crystal & symmetry & case & measured & functional & remark & result \\
\hline
Tl2CO3 & P63/mcm & - & Tl2CO3 (C2/m): formation enthalpy = -700 kJ/mol (298 K) & DFT-PBE & doubtful: it includes the strain energy of another functional's geometry & enthalpy of formation -1.08 eV atom⁻¹ \\
monoclinic C3 Nb4 W2 & C2/m & - & - & DFT-PBEsol & - & computed energy band gap 0.00 eV \\
orthorhombic O4 Ta1 Ti1 & Cmmm & same cell size and shape as TiVO4 & - & DFT-PBEsol & - & electronic DOS in a window of about ±0.2 eV centered on the Fermi energy 0.537 states/eV per atom \\
rhombohedral ordered Sc0.5Al0.5N & R-3m & +3% [11-20] uniaxial strain & - & DFT-PBEsol & doubtful & CBM effective mass 0.36 m₀ \\